First-principles data

MnCoNi5Al3 [R3m]; r2SCAN; net magnetic moment 0.63 μB/atom
Pd2Hg3 [P4/nmm]; r²SCAN+rVV10; net magnetic moment 0.00 μB/atom
rhombohedral LiSbF6 (lithium hexafluoroantimonate) [R-3, rhombohedral]; r²SCAN+rVV10; net magnetic moment 0.00 μB/atom
Pt3GeSe5 [R-3m]; r²SCAN+rVV10; net magnetic moment 0.00 μB/atom
Mg2Be2ON2 [R-3m]; r2SCAN; net magnetic moment 0.00 μB/atom
trigonal MgRu2O6 [P-31m, trigonal]; HSE06 (remark: the magnetic order is undecided); net magnetic moment 0.00 μB/atom
orthorhombic Sr2Co2ScN3 [Pmc2_1, orthorhombic]; r2SCAN; net magnetic moment 0.00 μB/atom
rhombohedral Er2Mo4Mn3B6 [R-3m, rhombohedral]; r2SCAN (remark: 4f moments left out); net magnetic moment 0.00 μB/atom
trigonal V2Mn3Al [P-3m1, trigonal]; LDA (remark: the magnetic order is undecided); net magnetic moment 0.24 μB/atom
orthorhombic SrCd2O3 [Immm, orthorhombic]; r2SCAN; net magnetic moment 0.00 μB/atom
monoclinic La2AlO4 [P2_1/c, monoclinic]; r2SCAN; net magnetic moment 0.00 μB/atom
trigonal Si3BN5 [P-3, trigonal]; r2SCAN; net magnetic moment 0.00 μB/atom